Calculated properties

Task: estimate the BLYP result for FeSeO₄ [Cmcm] (remark: not the ground state).
Answer: net magnetization 0.34 μ_B/atom

Q: What does PBE give for ordered In₀.₁₂₅Ga₀.₈₇₅P₀.₆₂₅As₀.₃₇₅ [Cm] (under uniaxial strain of +2% in the [010] direction, other dimensions fixed)?
A: The hole eff. mass (directional harmonic avg.) is 0.136 m_0, the E_strain is 3.406 meV atom⁻¹ and the applied uniaxial stress (σ > 0 for tension) is 2.516 GPa.